Within r²SCAN+SOC, monoclinic LuSc<sub>2</sub>S<sub>4</sub> (C2/m, monoclinic) is found to have a DOS within ~0.2 eV of E<sub>F</sub> of 0.295 states/eV per atom. HfCuGe (P63mc) (on the lattice of HfCuSn) was studied in r2SCAN meta-GGA, where its DOS within ~0.2 eV of E<sub>F</sub> equals 0.343 states/eV per atom. tetragonal MgNi<sub>2</sub>Al (P4/mmm, tetragonal) (+2.25% uniaxial deformation along [110]) was studied in DFT (PBEsol), where its DOS within ~0.2 eV of E<sub>F</sub> equals 0.539 states/eV per atom, its average band velocity magnitude at E<sub>F</sub> equals 4.980 10⁵ m/s, its ΔE vs. the undeformed cell equals 2.827 meV per atom and its stress along the uniaxial loading direction (positive for tension) equals 3.472 GPa. Within r2SCAN meta-GGA, orthorhombic ZrRhPdAu (Pmmm, orthorhombic) (-1.6% uniaxial deformation along [010]) is found to have a DOS within ~0.2 eV of E<sub>F</sub> of 0.180 states/eV per atom, an average band velocity magnitude at E<sub>F</sub> of 3.852 10⁵ m/s, a ΔE vs. the undeformed cell of 2.347 meV per atom and a stress along the uniaxial loading direction (positive for tension) of -2.816 GPa. Ca4Au (Pm-3m) was studied in SCAN, where its DOS within ~0.2 eV of E<sub>F</sub> equals 1.002 states/eV per atom. Within TASK, tetragonal Sc<sub>2</sub>NbZn (P4/mmm, tetragonal) ((100) biaxial strain, ε = -3.6%) is found to have a DOS within ~0.2 eV of E<sub>F</sub> of 0.747 states/eV per atom and an average band velocity magnitude at E<sub>F</sub> of 3.794 10⁵ m/s. Heusler NbNi2Ga (Fm-3m) was studied in DFT-LDA, where its DOS within ~0.2 eV of E<sub>F</sub> equals 0.577 states/eV per atom and its average band velocity magnitude at E<sub>F</sub> equals 3.337 10⁵ m/s. Within DFT-LDA, BaVNiAs2 (I-4m2) (on the lattice of BaVNiP2) is found to have a DOS within ~0.2 eV of E<sub>F</sub> of 0.585 states/eV per atom, an electron spin polarization in an energy window around E<sub>F</sub> of 55.61 % and a largest atomic spin magnetic moment of 0.931 μ_B. Within r2SCAN meta-GGA, hexagonal CoSiN<sub>2</sub> (P6<sub>3</sub>/mmc, hexagonal) (cell parameters taken from CoCN<sub>2</sub>) is found to have a DOS within ~0.2 eV of E<sub>F</sub> of 0.591 states/eV per atom. Within r²SCAN+rVV10, B2 MnPd ((110) biaxial strain, ε = +2%) (remark: not the ground state) is found to have a DOS within ~0.2 eV of E<sub>F</sub> of 0.497 states/eV per atom, an electron spin polarization in an energy window around E<sub>F</sub> of -42.68 % and a largest atomic spin magnetic moment of 4.256 μ_B. Measurements on unstrained MnPd (CuAuI type, P4/mmm) find an ordered moment of 4.4 μB (for Mn, 298 K, neutron diffraction). tetragonal SrFe<sub>2</sub>SiP (I4mm, tetragonal) was studied in DFT (PBEsol), where its DOS within ~0.2 eV of E<sub>F</sub> equals 0.704 states/eV per atom, its G<sub>VRH</sub> equals 72.48 GPa, its polycrystalline Young's modulus (Hill) equals 170.2 GPa, its second-order elastic constant C<sub>11</sub> equals 233.2 GPa, its second-order elastic constant C<sub>12</sub> equals 65.79 GPa and its second-order elastic constant C<sub>13</sub> equals 49.60 GPa. Within optB88-vdW, cubic HfZrMoIr (F-43m, cubic) is found to have a DOS within ~0.2 eV of E<sub>F</sub> of 0.841 states/eV per atom and an average band velocity magnitude at E<sub>F</sub> of 3.947 10⁵ m/s. Sr2PtCo3 (R-3m) was studied in SCAN+rVV10, where its DOS within ~0.2 eV of E<sub>F</sub> equals 0.690 states/eV per atom, its electron spin polarization in an energy window around E<sub>F</sub> equals -57.45 % and its largest atomic spin magnetic moment equals 1.731 μ_B. orthorhombic IrRhAl<sub>2</sub> (Cmme, orthorhombic) was studied in r²SCAN+D3(BJ), where its DOS within ~0.2 eV of E<sub>F</sub> equals 0.459 states/eV per atom. Within DFT-LDA, tetragonal MgZr<sub>4</sub>Ag (P4/mmm, tetragonal) (cell parameters taken from MgZr<sub>4</sub>Cu) is found to have a DOS within ~0.2 eV of E<sub>F</sub> of 0.953 states/eV per atom. tetragonal TiCr<sub>5</sub>Ga<sub>2</sub> (P-4m2, tetragonal) was studied in DFT-LDA, where its DOS within ~0.2 eV of E<sub>F</sub> equals 0.816 states/eV per atom. Within HSE06 hybrid DFT, orthorhombic ScInCdAl (Pmmm, orthorhombic) is found to have a DOS within ~0.2 eV of E<sub>F</sub> of 0.272 states/eV per atom, a G<sub>VRH</sub> of 48.85 GPa, a polycrystalline Young's modulus (Hill) of 120.2 GPa, a VRH Poisson's ratio of 0.230, a v<sub>L</sub> (polycrystal) of 4.786 km s⁻¹ and an isotropic aggregate V<sub>S</sub> of 2.833 km s⁻¹. Within MS2, orthorhombic In<sub>4</sub>NAs<sub>3</sub> (Amm2, orthorhombic) (under biaxial strain of -2.25% in the (001) plane, other dimensions fixed) is found to have a DOS within ~0.2 eV of E<sub>F</sub> of 0.139 states/eV per atom. Within r2SCAN meta-GGA, orthorhombic K<sub>2</sub>AuBr<sub>2</sub>Cl<sub>2</sub> (Cmmm, orthorhombic) ((001) biaxial strain, ε = -1%) is found to have a DOS within ~0.2 eV of E<sub>F</sub> of 0.443 states/eV per atom, a ΔE vs. the undeformed cell of 0.591 meV per atom and an average in-plane stress (tensile positive) of -0.357 GPa. Within HSE06 hybrid DFT, tetragonal MnFeAl<sub>2</sub> (P4/mmm, tetragonal) ((100) biaxial strain, ε = -1%) is found to have a DOS within ~0.2 eV of E<sub>F</sub> of 0.316 states/eV per atom, an electron spin polarization in an energy window around E<sub>F</sub> of -40.80 %, a largest atomic spin magnetic moment of 3.665 μ_B, a ΔE vs. the undeformed cell of -14.01 meV per atom and an average in-plane stress (tensile positive) of 0.739 GPa. Within DFT-LDA, InSb (P4/nmm) is found to have a DOS within ~0.2 eV of E<sub>F</sub> of 0.277 states/eV per atom. Mn8CN (Fm-3m) was studied in OFR2, where its DOS within ~0.2 eV of E<sub>F</sub> equals 1.039 states/eV per atom, its electron spin polarization in an energy window around E<sub>F</sub> equals 37.86 % and its largest atomic spin magnetic moment equals 3.506 μ_B. Within r2SCAN meta-GGA, tetragonal ZrPt<sub>2</sub>Ag (I4/mmm, tetragonal) is found to have a DOS within ~0.2 eV of E<sub>F</sub> of 0.356 states/eV per atom, an average band velocity magnitude at E<sub>F</sub> of 5.841 10⁵ m/s, an orientationally averaged unscreened plasma frequency of 4.709 eV, a basal-plane Drude plasma energy ħω_p of 4.262 eV, a c-axis Drude plasma frequency of 5.496 eV and a ρ<sub>0λ</sub> averaged over transport directions of 14.91 10⁻¹⁶ Ω m². trigonal Rh<sub>2</sub>AlSi<sub>2</sub> (P-3m1, trigonal) (cell parameters taken from Ni<sub>2</sub>AlSi<sub>2</sub>) was studied in HISS, where its DOS within ~0.2 eV of E<sub>F</sub> equals 0.150 states/eV per atom.